Computed values

With r2SCAN, we obtain for triclinic In2MgSe3S (P1) an effective mass of electrons of 0.21 mₑ.
With SOGGA, we obtain for monoclinic LaAcK2O4 (P2/m) an effective mass of electrons of 0.47 mₑ.